First-principles data

rhombohedral Ta₅Nb (R-3m, rhombohedral) was studied in r2SCAN+SOC, where its density of states within about 0.4 eV of the Fermi level equals 0.960 states/eV per atom and its energy of mixing from Nb and Ta in the Fd-3m structure equals -13.11 meV/atom.
Ni4Al (C2/m) was studied in r2SCAN+rVV10, where its density of states within about 0.4 eV of the Fermi level equals 1.255 states/eV per atom.